According to revTPSS, ScInAl2N4 [#82] (remark: doubtful: it includes the strain energy of another functional's geometry) has a heat of formation of -1.0 eV/atom.
According to DFT-LDA, Sc2Sb2Te3 [#166] has a heat of formation of -0.2 eV/atom.